First-principles data

- alpha-quartz germanium(IV) oxide, Mo replacing Ge, 1 in every 9 substituted: optB86b-vdW+U total spin magnetic moment of the cell 2 Bohr magnetons, maximum site-projected spin moment 1.798 Bohr magnetons
- LaRuPd2Al4 (R-3m), neutral N interstitial, 32-atom cell, from the pure elements: MACE-MPA-0 (machine-learned potential) formation energy -1.65 eV
- CaAu2In2 (I4/mmm), (100) surface, 8.6 Å film: r2SCAN surface energy 0.73 J/m2
- Nb₂NiGe₂(100) slab (C2/m), 8.6 Å thin film: HSE12s vacuum work function 4.31 eV
- iridium(IV) fluoride (Fdd2): HSE06 maximum site-projected spin moment 0.556 Bohr magnetons
- zinc-blende ZnTe, vanadium replacing Zn, 1 in every 16 substituted: PBEsol total spin magnetic moment of the cell 3 Bohr magnetons, maximum site-projected spin moment 2.490 Bohr magnetons
- Ta₃MoZn₈ (P3m1), Cu replacing Zn (site 1 of 4), 1 in every 24 substituted: r²SCAN+SOC (remark: doubtful: it includes the strain energy of another functional's geometry) substitutional energy 0.25 eV
- B4CO4 (I-4): HSE06 calculated electronic band gap 7.06 eV